DFT results

Q: What does HSE06-D3(BJ)//r2SCAN+rVV10 give for HfCl4 adsorbed on a full inhibitor layer of octylphosphonic acid (bound by OctPO3H2 + OH* → PC8H17O3* + H* + H2O; 5.0 per nm²) on amorphous HfO2 with 6.7 OH per nm² (1.19 nm² cell) (remark: not checked against measurements; one patch of a glass that a learned potential made; the reference layer relaxed to a lower form)?
A: The non-dissociative adsorption energy (negative if bound) is -0.42 eV.

Task: estimate the optB88-vdW//r2SCAN+rVV10 result for MoCl5 adsorbed on a full inhibitor layer of pentanenitrile (bound by BuCN → C5H8N* + ½ H2; 2.8 per nm²) on bare TiN(100) surface (A = 1.78 nm² per cell) (remark: not checked against measurements).
Answer: non-dissociative adsorption energy (negative if bound) -3.23 eV